Compound, Space group, Case, Functional, Remark, Result
"InGaZnO₄ (amorphous, low density, 5.53 g/cm³)", -, "O atom (neighbours Zn at 1.88 Å (which has 2 O), Zn at 1.90 Å (4 O), In at 2.14 Å (5 O); 3.37 Å from the defect) at an O vacancy holding one H (charge 0; as H on metal; the missing O was bonded to 2 In, 1 Ga and 1 Zn; nearest metals Zn at 1.6 Å, In at 2.1 Å, In at 2.7 Å, Ga at 3.2 Å and Zn at 3.5 Å)", HSE06 on r2SCAN geometries, a learned potential made the glass; this form is never the stable one in HSE06, integrated s spin density within the atom's PAW sphere 0.004 electrons; p-projected spin density integrated over the atomic PAW sphere 0.045 electrons
gaseous AsH2(OMe), -, name: methoxyarsine, binary-encounter-Bethe (BEB) theory on Hartree-Fock orbitals with an ωB97M-V threshold, not checked against measurements, total ionisation cross section σ_ion for 100 eV electrons 8.29 Å²; total ionisation cross section σ_ion for 200 eV electrons 6.56 Å²; total ionisation cross section σ_ion for 500 eV electrons 3.84 Å²; total ionisation cross section σ_ion for 1000 eV electrons 2.33 Å²
Ga_Si defect in the topmost plane of the Si-terminated (111) surface of NiSi₂, -, -, RPBE on rescaled rev-vdW-DF2 geometries, the same calculation in rev-vdW-DF2 missed its lab check on pure metals, "substitutional incorporation energy (Ga source: gaseous GaH₃ minus 3/2 H₂, Si sink: crystalline Si) -1.44 eV; segregation energy relative to the equivalent site 4.6 Å below the surface (negative if this site is favored) -0.10 eV"
bare TiN(100), -, "C atom (bonded to 4 C) of intact adsorbed tBuCOOH, coverage 0.86 per nm²", RPBE ΔSCF on r2SCAN+rVV10 geometries, "its lab check passed, but had no case like this; at best metastable, as a reacted form is lower; the hole is probably overscreened in this small cell", binding energy Eb of the carbon 1s level with respect to the Fermi energy after calibration to one experimental line 286.19 eV
2H-MoSe₂, P6₃/mmc, oxygen interstitial (Oᵢ), r2SCAN+rVV10 with HSE06 band edges, a lower state may be missing; a charge may not be stable, "maximum stable charge state, q_max 0.00 e; lower limit of the stable charge states -1 e"
diamond cubic Si, Fd-3m, "Ge on Si's site next to interstitial Fe, charge +1, spin 3/2, about Cs symmetry, nucleus: Si with 4 Si at 2.33 to 2.35 Å, 4.8 Å from the atom with the most spin", DFT-HSE06, the isotropic part lacks core polarization, smallest-magnitude principal value of the ²⁹Si hyperfine tensor -4.67 MHz; middle principal silicon-29 HFC value by magnitude -4.67 MHz; ²⁹Si A-tensor eigenvalue of greatest magnitude -7.91 MHz
low quartz (SiO₂), -, "sulfur–carbon complex (SO–CSi), charge 0, atom: S with 1 C at 1.86 Å and 1 Si at 2.09 Å, part of the defect", HSE06 ΔSCF on r2SCAN geometries, "such values missed their lab check, which had only other elements", ΔEB(S 2p) relative to S_O (q = 0) 0.20 eV
a free-standing (110) film of 8 cation layers cut from polar orthorhombic (Pca21) HfO2, -, "polar axis c, with 1 NH3 taken up on each face per 36 Å² cell", r2SCAN+rVV10, not checked against measurements; sensitive to the arrangement of H; the k-mesh can miss a band edge, "χ (bulk CBM, two-surface average) 1.32 eV"
gas-phase ligand exchange via proton transfer WCl₅ + CH₃CH(CH₃)OH → W(CH₃CH(CH₃)O)Cl₄ + HCl, -, -, transition-state theory with Eckart tunneling on r2SCAN-D4//ωB97X-D3(BJ), "the same calculation in ωB97M-V missed its lab check on rates; overstated, as the saddle lies below the reactants; strong spin-orbit coupling is left out", log10 of the high-pressure-limit rate constant (cm³ molecule⁻¹ s⁻¹) at 100 °C -11.7; log10 of the high-pressure-limit rate constant (cm³ molecule⁻¹ s⁻¹) at 200 °C -12.4; log10 of the high-pressure-limit rate constant (cm³ molecule⁻¹ s⁻¹) at 300 °C -12.9; log10 of the high-pressure-limit rate constant (cm³ molecule⁻¹ s⁻¹) at 400 °C -13.2
gaseous MoCl5(OH), -, name: pentachloro(hydroxo)molybdenum, B2GP-PLYP-D3(BJ)//ωB97X-D3(BJ), not checked against measurements, "vertical IE 10.70 eV; ionization energy (adiabatic, cation rearranged) 9.43 eV; VEA 3.98 eV; adiabatic electron affinity (AEA) 4.31 eV; vertical photodetachment energy of the anion 4.33 eV"
Si₂CN₄, Aea2, aluminum interstitial (Alᵢ), DFT-HSE06, a lower state may be missing; a charge may not be stable; the carriers may be the host's own; a further charge may be stable; this method missed its lab check, lower limit of the stable charge states -4 e
SiO2 on Si(110), -, Si atom (bonded to 3 Si at 2.34 to 2.39 Å; 2.1 Å from the defect's centre; 6.7 Å into the Si from the interface) at a Si vacancy (charge -1; spin moment 1 μB; 6.7 Å into the Si from the interface) in a stack, DFT-HSE06, one small model of the interface, IAO partial charge on Si in the ground state -0.22 e